Simulation summary

rVV10 gives a sheet of InGa5Se5S [Cm, No. 8] (1L) (remark: doubtful) an ionization potential of 5.93 eV.

HSE06 hybrid DFT gives InSnI3 [R-3, No. 148] a calculated band gap of 2.40 eV.

revTPSS gives NbW3Pt2Al6 [R3m] a density of states within about 0.4 eV of the Fermi level of 0.361 states/eV per atom.

HSE06 hybrid DFT gives V(Pb)× (next to 4 S and 2 Se) in PbSnSSe [P2/m, No. 10] (periodic cell with 32 atoms) a calculated widest gap near the Fermi level of 0.216 eV and a calculated gap between filled and empty levels of 0.000 eV.

r2SCAN meta-GGA gives Nb4ZnC2As [Amm2] a lattice constant a of 12.64 Å, a lattice constant b of 3.250 Å, a lattice constant c of 5.628 Å, a density of 7.700 g/cm³, a mean distance to the nearest neighbour of 2.334 Å and a mean distance from As to its 6 nearest neighbours of 2.637 Å.

DFT (PBEsol) predicts that MnHgTe2 [R-3m] has an energy of formation of -0.10 eV per atom.

r2SCAN meta-GGA gives a neutral H interstitial in LaScGa2 [Fm-3m] (32-atom cell) a density of states within about 0.4 eV of the Fermi level of 0.487 states/eV per atom.

DFT-LDA gives a sheet of Mo2SSe2Te [Cm, No. 8] (2-layer-thick film) (remark: doubtful) an electron affinity of 4.20 eV.

DFT-LDA gives In(Bi)× (site 2 of 2) in In12SnBi3 [P4/mmm, No. 123] (pure-element reservoirs, 32-atom supercell) (remark: doubtful: it includes the strain energy of another functional's geometry) a defect formation energy of -0.05 eV.

SOGGA gives a SrRh2Ga2(1 0 0) slab [I4/mmm, No. 139] (6.5-Å-thick slab) a work function of 3.73 eV.

DFT (PBEsol) gives a Zr3NbN4(11-20) slab [R-3m, No. 166] (8.0-Å-thick slab) a calculated band gap of 0.00 eV.

HSE03 gives Al substituting for Ge (next to 3 Ir) in Mg4IrRhGe2 [P-6m2] (1 in 8) a density of states within about 0.4 eV of the Fermi level of 0.294 states/eV per atom.

r2SCAN meta-GGA predicts that Cu(Ge)× in Au8CuGe2 [C2/m, No. 12] (periodic cell with 33 atoms) has a density of states within about 0.4 eV of the Fermi level of 0.280 states/eV per atom.

DFT (PBEsol) predicts that a Rb2LiIrH6(11-20) slab [P-3m1, No. 164] (8.9-Å-thick slab) has a surface energy of 0.34 J/m².

HISS gives a NaCdAs(0 0 1) slab [Pnma, No. 62] (8.0-Å-thick slab) (remark: doubtful: it includes the strain energy of another functional's geometry) a surface energy of 0.49 J/m².

r2SCAN+SOC gives Y(In)× in Y3NiIn3Si2 [P31m, No. 157] (pure-element reservoirs, 27-atom supercell) (remark: doubtful: it includes the strain energy of another functional's geometry) a defect formation energy of 0.13 eV.